r2SCAN meta-GGA predicts that rhombohedral Sc$_2$ON (R-3m, #166) has a r2SCAN electron-phonon resistivity at 300 K in the lowest-resistivity direction of 10.35 μΩ-cm, a resistivity ratio of the least conductive to the most conductive direction at the r2SCAN level of 1.3, a ρ$_{ph}$(77 K) from Ziman's formula with r2SCAN of 0.33 μΩ-cm, a r2SCAN phonon-limited TCR at 300 K of 0.50 % per K, a Drude momentum relaxation time at T = 300 K calculated with r²SCAN of 13.3 fs and an unscreened plasma frequency ω$_p$ from the r²SCAN functional of 5.73 eV. r²SCAN+rVV10 predicts that trigonal SrCa$_2$I$_6$ (P-31m, #162) has a magnetic moment of 0.00 μB/atom. r²SCAN+rVV10 gives AsPSe3 (P3) a formation energy from the elements of -0.03 eV atom⁻¹. r2SCAN meta-GGA gives rhombohedral CsTl(NO$_3$)$_2$ (R3m, #160) a formation energy from the elements of -0.82 eV atom⁻¹. r²SCAN+D4 gives NbCO4 (Cmmm) (remark: without LO-TO splitting) a highest optical phonon frequency at Γ of 1713 cm^-1. r2SCAN meta-GGA gives hexagonal LiLaI$_2$ (P-6m2, #187) an atomic volume of 30.1 Å^3/atom. r²SCAN+rVV10 gives Ca2SbI (R-3m) a magnetic moment of 0.00 μB/atom. r2SCAN meta-GGA gives orthorhombic BeSiP$_2$ (Pna2$_1$, #33) a density of 2.46 g/cm^3, an energy above the lowest-energy combination of other phases of 13 meV atom⁻¹ and a cohesive energy (E$_{coh}$) of 4.25 eV atom⁻¹.